one-shot HSE06 on r2SCAN+rVV10 orbitals and geometries gives a free-standing (111) film of 2 cation layers cut from monoclinic (P21/c) Hf0.5Zr0.5O2 (Hf and Zr in alternate planes, with 4 × (O replaced by 2 F) on each face per 49 Å² cell) (remark: this method missed its lab check; it may have no barrier to the lower form; only metastable; the k-mesh can miss a band edge) an ionization energy from the bulk VBM at the surface with the higher vacuum level of 10.83 eV and a bulk-referenced ionization potential on the side with the lower vacuum level of 10.80 eV. one-shot HSE06 on r2SCAN+rVV10 orbitals and geometries gives a freestanding (110)-oriented tetragonal ZrO2 (P42/nmc) thin film with a thickness of 2 cation layers (Miller indices refer to a 3.6 × 3.6 × 5.2 Å cell, 2 O per 26 Å² cell on each surface replaced by 2 F each) (remark: not checked against measurements; the film left that phase as it relaxed, and what it became depends on the search; the k-mesh can miss a band edge) an ionization energy averaged over both surfaces of 8.67 eV, an electron affinity averaged over both surfaces of 2.76 eV and a computed energy gap (counting any surface states) of 5.91 eV. r2SCAN+rVV10 predicts that a Pca2_1 HfO2 (111) slab in vacuum (2 cation layers) (c as the polar axis, uptake of 4 H2O per surface in a 45 Å² cell) (remark: not checked against measurements; some molecules are loosely bound and turn easily; sensitive to the arrangement of H; the k-mesh can miss a band edge) has an ionization energy at the positive polar face of 5.66 eV, an ionization potential of the negatively polarized surface of 6.05 eV, an E_vac − E_CBM at the positive polar face of 1.00 eV, an electron affinity (negative polarization face) of 1.39 eV and a computed energy gap (counting any surface states) of 4.66 eV. r2SCAN+rVV10 gives I41/amd TiO2 (anatase) as a freestanding (112) slab 6 cation layers thick (adsorbate density 1 NH3/29 Å² on each face) (remark: the same calculation in HSE06 missed its lab check; sensitive to the arrangement of H; the k-mesh can miss a band edge) a mean bulk-based ionization potential (IP) of the top and bottom surfaces of 6.26 eV. one-shot HSE06 on r2SCAN+rVV10 orbitals and geometries gives a free-standing (001) nanosheet of β-Ga2O3 (C2/m) containing 5 layers of cations (indexed with a = 12.2 Å, b = 3.0 Å, c = 5.8 Å, no adsorbates) (remark: this method missed its lab check; the k-mesh can miss a band edge) an ionization energy from the bulk VBM at the surface with the higher vacuum level of 9.43 eV and a bulk-referenced ionization potential on the side with the lower vacuum level of 9.29 eV. r2SCAN+rVV10 gives a freestanding (101)-oriented tetragonal HfO2 (P42/nmc) thin film with a thickness of 6 cation layers (Miller indices based on a 3.6 × 3.6 × 5.2 Å unit cell, unpassivated, 2 In_Hf + 1 V_O per 45 Å² cell, In in the surface cation layer) (remark: not checked against measurements; includes the doped film's leaving its phase; the k-mesh can miss a band edge) an ionization energy of the surface near the dopants of 7.02 eV, an ionisation potential of the surface furthest from the dopants of 4.97 eV, an electron affinity E_ea of the film face nearer the dopant atoms of 4.22 eV, a χ (surface far from the dopants) of 2.17 eV and a computed energy gap (counting any surface states) of 2.80 eV.